With DD-PBE0 on HSE06 geometries, we obtain for In on C's site in C in Fd-3m (charge +1, spin 1, about C3v symmetry, nucleus: C with 3 C at 1.50 Å and 1 In at 1.88 Å, 3.14 Å from the atom with the most spin) a carbon-13 contact hyperfine coupling of -3.91 MHz, a dipolar part of the ¹³C hyperfine interaction, (A∥ − A_iso)/2 of -0.87 MHz and a ∫(ρ↑ − ρ↓) dV over the atom's Voronoi cell of 0.002 electrons.

With ωB97M-V//ωB97X-D3(BJ), we obtain for the gas-phase reaction Ru(C2H5)Cp(CO)2 + SiH(OSiH3)3 → RuH(C2H5)(CO)2 + Si(OSiH3)3(cyclo[CHCHCHCHCH]) (second reactant: a molecular model of a hydride; surface modeled: silica) an Eckart transmission coefficient for the highest-energy transition state at 100 °C of 1, an Eckart transmission coefficient for the highest-energy transition state at 200 °C of 1, an Eckart transmission coefficient for the highest-energy transition state at 300 °C of 1 and an Eckart transmission coefficient for the highest-energy transition state at 400 °C of 1.

With PBEsol ΔSCF on r2SCAN geometries, we obtain for a complex of N substituting for S and Ti substituting for Mo (N_S–Ti_Mo) in molybdenite (MoS₂) in P6₃/mmc (2H polytype, at the measured lattice, charge -1, atom: Ti with 1 N at 1.97 Å and 5 S at 2.43 to 2.49 Å, part of the defect) (remark: such values missed their lab check, which had only other elements) a Ti 2p binding energy minus that of titanium substituting for molybdenum in charge state -2 of 0.61 eV.

With r2SCAN+rVV10, we obtain for a single Si adatom on bare ZrN(100) (remark: not checked against measurements; the program warned about an electronic state) an Ead, free-atom reference (negative for exothermic adsorption) of -5.124 eV.